compound & system & method & remark & result \\
\hline
indium zinc oxide (amorphous, 1 In per 1 Zn) & Zn atom (bonded to 4 O; 3.96 Å from the defect) at an O vacancy (charge +2; the missing O was bonded to 4 In; nearest metals In at 1.7 Å, In at 2.5 Å, In at 2.7 Å, In at 2.7 Å and Zn at 3.5 Å) & DFT (r2SCAN) & such values missed their lab check; a learned potential made the glass; the structure isn't a minimum in HSE06 & quadrupole coupling C_Q of ⁶⁷Zn -17.2 MHz; field-gradient asymmetry η 0.53 \\
amorphous indium gallium zinc oxide with an atomic ratio of In:Ga:Zn = 1:3:6 & Zn atom (with a share of the trapped electrons; neighbours O at 2.01, 2.16 and 2.20 Å; nearest metal Zn at 2.39 Å; 2.74 Å from the defect) at interstitial H (charge -1; as a hydroxyl; nearest metals Zn at 2.3 Å, Zn at 2.5 Å, Ga at 2.6 Å, Ga at 2.6 Å and Zn at 2.7 Å) & LAK on r²SCAN geometries & such values missed their lab check; a learned potential made the glass; it may ionize in a larger cell; metals trap two of the electrons, and in HSE06 such forms are almost never as stable as charge +1 & quadrupole coupling C_Q of ⁶⁷Zn 25.5 MHz; field-gradient asymmetry η 0.79 \\
amorphous In-Ga-Zn oxide (In:Ga:Zn = 3:2:1) & Zn atom (bonded to 3 O and 1 H; to 4 O without the defect; 1.66 Å from the defect) at an O vacancy holding one H (charge -1; as H on metal; the missing O was bonded to 1 In, 1 Ga and 2 Zn; nearest metals Ga at 1.8 Å, Zn at 1.8 Å, In at 2.4 Å, Zn at 2.4 Å and Ga at 2.6 Å) & LAK on r²SCAN geometries & such values missed their lab check; a learned potential made the glass; it may ionize in a larger cell; metals trap two of the electrons, and in HSE06 such forms are almost never as stable as charge +1; the sign means little, as η is near 1 & quadrupole coupling C_Q of ⁶⁷Zn 16.7 MHz \\
amorphous Ga-Zn oxide (Ga:Zn = 1:1) & Zn atom (with a share of the trapped electrons; neighbours O at 1.96, 2.08 and 2.09 Å; nearest metal Zn at 2.39 Å; 1.78 Å from the defect) at an O vacancy holding one H (charge -1; as H on metal; the missing O was bonded to 1 Ga and 3 Zn; nearest metals Zn at 1.7 Å, Ga at 1.7 Å, Zn at 1.8 Å, Zn at 2.1 Å and Zn at 3.7 Å) & DFT (r2SCAN) & such values missed their lab check; a learned potential made the glass; it may ionize in a larger cell; metals trap two of the electrons & quadrupole coupling C_Q of ⁶⁷Zn -20.5 MHz; field-gradient asymmetry η 0.09 \\
amorphous Ga-Zn oxide (Ga:Zn = 1:2) & Zn atom (bonded to 4 O; 3.77 Å from the defect) at an O vacancy with one H 4.0 Å away (charge -1; as H on metal; the missing O was bonded to 1 Ga and 2 Zn; the metals nearest to the vacant site are Zn at 1.4 Å, Zn at 1.7 Å, Ga at 2.1 Å, Ga at 3.1 Å and Zn at 3.2 Å) & LAK on r²SCAN geometries & such values missed their lab check; a learned potential made the glass; metals trap two of the electrons, and in HSE06 such forms are almost never as stable as charge +1 & quadrupole coupling C_Q of ⁶⁷Zn 15.3 MHz \\
amorphous indium gallium zinc oxide with an atomic ratio of In:Ga:Zn = 1:1:4 & Zn atom (bonded to 4 O; to 3 O without the defect; 2.59 Å from the defect) at an O vacancy holding two H (charge +2; as one H on metal and a hydroxyl; the missing O was bonded to 1 In, 1 Ga and 2 Zn; nearest metals Ga at 1.9 Å, Zn at 2.0 Å, In at 2.6 Å, Ga at 3.3 Å and Zn at 3.5 Å) & DFT (r2SCAN) & such values missed their lab check; a learned potential made the glass; the structure isn't a minimum in HSE06 & quadrupole coupling C_Q of ⁶⁷Zn -27.0 MHz; field-gradient asymmetry η 0.56 \\
gallium zinc oxide (amorphous, 1 Ga per 5 Zn) & Zn atom (bonded to 4 O at 1.89 to 2.11 Å) (the highest in coupling of 3 such), defect-free, melt-quenched sample 3 & LAK on r²SCAN geometries & such values missed their lab check; a learned potential made the glass & quadrupole coupling C_Q of ⁶⁷Zn 26.0 MHz \\
amorphous indium gallium zinc oxide with an atomic ratio of In:Ga:Zn = 1:2:1 & Zn atom (bonded to 3 O; to 4 O without the defect; 1.83 Å from the defect) at an O vacancy (charge 0; the missing O was bonded to 1 In, 1 Ga and 1 Zn; nearest metals Ga at 1.6 Å, Zn at 1.8 Å, In at 2.5 Å, Zn at 3.2 Å and Ga at 3.3 Å) & DFT (r2SCAN) & such values missed their lab check; a learned potential made the glass; the sign means little, as η is near 1 & quadrupole coupling C_Q of ⁶⁷Zn -16.1 MHz; field-gradient asymmetry η 0.91 \\
amorphous In-Zn oxide (In:Zn = 2:1) & Zn atom (bonded to 4 O; to 5 O without the defect; 2.73 Å from the defect) at an O vacancy (charge +2; the missing O was bonded to 3 In and 1 Zn; nearest metals In at 2.3 Å, In at 2.3 Å, In at 2.6 Å, Zn at 2.7 Å and In at 3.3 Å) & LAK on r²SCAN geometries & such values missed their lab check; a learned potential made the glass; includes a lasting rearrangement of the glass & quadrupole coupling C_Q of ⁶⁷Zn 30.8 MHz \\
indium zinc oxide (amorphous, 1 In per 5 Zn) & Zn atom (bonded to 4 O; 2.88 Å from the defect) at an O vacancy holding two H (charge +2; as one H on metal and a hydroxyl; the missing O was bonded to 2 In and 2 Zn; nearest metals Zn at 1.9 Å, Zn at 1.9 Å, In at 2.6 Å, In at 2.9 Å and Zn at 3.3 Å) & HSE06 on r²SCAN geometries & such values missed their lab check; a learned potential made the glass & quadrupole coupling C_Q of ⁶⁷Zn 24.1 MHz \\
amorphous In-Ga-Zn oxide (In:Ga:Zn = 1:1:2) & Zn atom (bonded to 4 O; 3.39 Å from the defect) at interstitial H (charge -1; as a hydroxyl; nearest metals Zn at 2.5 Å, Zn at 2.5 Å, Zn at 2.7 Å, Ga at 2.8 Å and In at 3.1 Å) & DFT (r2SCAN) & such values missed their lab check; a learned potential made the glass; it may ionize in a larger cell; metals trap two of the electrons, and in HSE06 such forms are almost never as stable as charge +1; includes a lasting rearrangement of the glass & quadrupole coupling C_Q of ⁶⁷Zn 20.0 MHz; field-gradient asymmetry η 0.54 \\
indium zinc oxide (amorphous, 1 In per 3 Zn) & Zn atom (bonded to 5 O at 1.94 to 2.44 Å), defect-free, melt-quenched sample 7 & LAK on r²SCAN geometries & such values missed their lab check; a learned potential made the glass & quadrupole coupling C_Q of ⁶⁷Zn 24.1 MHz \\
amorphous indium gallium zinc oxide with an atomic ratio of In:Ga:Zn = 2:1:2 & Zn atom (bonded to 4 O; 3.88 Å from the defect) at an O vacancy with one H 2.2 Å away (charge -1; as H on metal; the missing O was bonded to 3 In and 1 Ga; the metals nearest to the vacant site are Ga at 1.6 Å, In at 2.2 Å, In at 2.5 Å, In at 2.5 Å and Ga at 3.4 Å) & HSE06 on r²SCAN geometries & such values missed their lab check; a learned potential made the glass; it may ionize in a larger cell; metals trap two of the electrons, and in HSE06 such forms are almost never as stable as charge +1 & quadrupole coupling C_Q of ⁶⁷Zn 18.0 MHz \\
indium zinc oxide (amorphous, 1 In per 2 Zn) & Zn atom (bonded to 4 O; 3.98 Å from the defect) at an O vacancy (charge +2; the missing O was bonded to 2 In and 2 Zn; nearest metals In at 2.4 Å, Zn at 2.5 Å, Zn at 2.7 Å, In at 2.8 Å and Zn at 2.9 Å) & DFT (r2SCAN) & such values missed their lab check; a learned potential made the glass; includes a lasting rearrangement of the glass & quadrupole coupling C_Q of ⁶⁷Zn 22.1 MHz; field-gradient asymmetry η 0.77 \\
amorphous indium gallium zinc oxide with an atomic ratio of In:Ga:Zn = 2:1:3 & Zn atom (bonded to 4 O; 3.98 Å from the defect) (the higher in coupling of 2 such) at an O vacancy (charge +2; the missing O was bonded to 3 In and 1 Zn; nearest metals In at 2.2 Å, Zn at 2.4 Å, In at 2.4 Å, In at 2.5 Å and Zn at 2.8 Å) & HSE06 on r²SCAN geometries & such values missed their lab check; a learned potential made the glass & quadrupole coupling C_Q of ⁶⁷Zn 40.4 MHz \\
amorphous In-Ga-Zn oxide (In:Ga:Zn = 1:4:1) & Zn atom (bonded to 5 O; 2.54 Å from the defect) at interstitial H (charge +1; as a hydroxyl; nearest metals Zn at 2.5 Å, Ga at 2.5 Å, Ga at 2.6 Å, Zn at 2.6 Å and Ga at 2.7 Å) & HSE06 on r²SCAN geometries & such values missed their lab check; a learned potential made the glass; the sign means little, as η is near 1 & quadrupole coupling C_Q of ⁶⁷Zn -20.8 MHz \\